1. monoclinic ordered GaP0.6As0.4 (C2), -3% biaxial strain in the (010) plane, other dimensions held: DFT-LDA hole eff. mass (directional harmonic avg.) 0.180 m0
2. monoclinic Sn5SrTe6 (C2/m): r2SCAN meta-GGA hole eff. mass (directional harmonic avg.) 0.101 m0
3. hexagonal CHCl3 (P63), at 3 GPa: DFT-LDA hole eff. mass (directional harmonic avg.) 2.908 m0
4. monoclinic IrPSb (P21/c), +1.6% biaxial strain in the (001) plane, other dimensions held: r2SCAN meta-GGA (remark: doubtful) hole eff. mass (directional harmonic avg.) 0.297 m0
5. SO2 (Aea2), -2% uniaxial strain along [010]: rev-vdW-DF2 hole eff. mass (directional harmonic avg.) 1.907 m0, strain energy per atom 0.557 meV per atom, applied uniaxial stress (σ > 0 for tension) -0.329 GPa
6. triclinic C5H4N2O3S2 (P-1): r2SCAN+D3(BJ) (remark: doubtful) hole eff. mass (directional harmonic avg.) 1.844 m0
7. monoclinic Hf2O8SiTi (P2/m), at 9 GPa: GLLB-SC hole eff. mass (directional harmonic avg.) 1.785 m0
8. In2PbCl2Br2 (C2/m): rVV10 hole eff. mass (directional harmonic avg.) 0.718 m0, Hill shear modulus 4.68 GPa, Young's modulus E in the Hill approximation 13.05 GPa, Poisson's ratio ν_H in the Hill approximation 0.395, longitudinal sound velocity v_l (polycrystalline) 2.388 km/s